Within rev-vdW-DF2//r2SCAN+rVV10, the reaction O-H* + O-SiH2(NHtBu)* → (O)2SiH2* + tBuNH2 (later ligand exchange; following O-H* + SiH2(NHtBu)2 → O-SiH2(NHtBu)* + tBuNH2; the grafted Si is bonded to one O of the surface) on amorphous InGaZnO4 surface bearing 6.9 OH groups per nm² (1.16 nm² cell) (remark: r2SCAN+rVV10 missed its lab check on barriers; may be largely strain; one patch of a glass that a learned potential made; other bonds change too; the saddle covers only part of the step) is found to have an overall energy barrier including desorption (largest rise from any state to a later one) of 1.17 eV.